r2SCAN gives Mg4AgZn in I422, No. 97 a DOS at E_F of 0.31 per eV per atom.
r2SCAN+U gives Ac4Ni3FeO12 in P-1, No. 2 a DOS at E_F of 0.12 per eV per atom.
r2SCAN predicts that CaMg3Al8 in P3m1, No. 156 has a DOS at E_F of 0.38 per eV per atom.
r2SCAN gives NaIr4P12 in Im-3, No. 204 a DOS at E_F of 0.47 per eV per atom.
r2SCAN gives WMnFe in Imma, No. 74 a DOS at E_F of 0.87 per eV per atom.
r2SCAN gives Pt7SnSb2 in I4/mmm a DOS at E_F of 0.21 per eV per atom.
r2SCAN gives Ti4PTe5 in C2/m, No. 12 a DOS at E_F of 0.44 per eV per atom.
r2SCAN gives Sr5Si3F in I4/mcm a DOS at E_F of 0.43 per eV per atom.
r2SCAN predicts that YIr6B5 in C2/m, No. 12 has a DOS at E_F of 0.23 per eV per atom.
r2SCAN gives YScRh in Pnma, No. 62 a DOS at E_F of 0.74 per eV per atom.
r2SCAN predicts that Ti5Co4Zn in P4/mmm, No. 123 has a DOS at E_F of 0.61 per eV per atom.
r2SCAN predicts that Ca2Pt3ZnAl4 in P-4m2, No. 115 has a DOS at E_F of 0.48 per eV per atom.